Simulation summary

Crystal & Space group & Theory & Isotropic aggregate V$_S$ [km/s] & Elastic-constant Debye temperature T$_D$ [K] \\
\hline
Be$_2$Si$_2$P$_3$Bi & C2 & r²SCAN & 3.895 & 481.3 \\
NaLi$_2$AgI$_4$ & Aem2 & PET-MAD-S 1.6+D3(BJ) (machine-learned potential) & 0.843 & 87.47 \\
ordered LiIn$_{0.5}$Ga$_{0.5}$Se$_2$ & I$\bar{4}$2m & r²SCAN & 1.677 & 189.5 \\
Mg2Sn2P3As & C2 & GGA-PBEsol & 2.582 & 292.3 \\